First-principles data

Calculations on Mo(CO)6 adsorbed on bare Pt(111) (coverage 0.94 per nm², intact) with rev-vdW-DF2 (remark: at best metastable, as a reacted form is lower in r2SCAN+rVV10) yield a shortest bond from adsorbate C to surface Pt of 1.96 Å.